DFT results

[r2SCAN shifted to the HSE06 gap] Ag2Zn2TeO6 (space group C2/m): refractive index at 589 nm (along c) = 2.02, refractive index at 589 nm (perpendicular to the bc plane) = 2.04, refractive index at 589 nm (along b) = 2.04